NbVO4 (I41md) | r²SCAN | largest spin moment on one atom 1.401 μB
thortveitite-type Cd2As2O7 (110) (C2/m), 10.9 Å slab | PBEsol | surface energy 0.45 J/m2
NaAuPb (Fmmm), (110) surface, 9.8 Å film | PBEsol | density of states within about 0.2 eV of the Fermi level 0.305 states/eV per atom
TiTa (100) (Cmmm), 8.1 Å slab | PBEsol | work function 3.60 eV
SbNi2AlO6 (R3), neutral Ni vacancy (V(Ni)) (site 1 of 2), calculated in a cell of 40 atoms | PBE | mean outward shift of the defect site's first shell of neighbours 0.107 Å | largest shift of a host atom 0.137 Å
Re3Co (P63/mmc), (10-10) surface, 9.2 Å film | LDA | calculated band gap 0.00 eV
Na2Se, (110) film, about 10 Å thick, with Ag for the outermost Na | HSE06@PBE | calculated smallest direct gap 1.344 eV
ordered Mg0.25Cd0.25Zn0.5O (010) (Amm2), 11.8 Å slab | PBE+D3 | work function 5.47 eV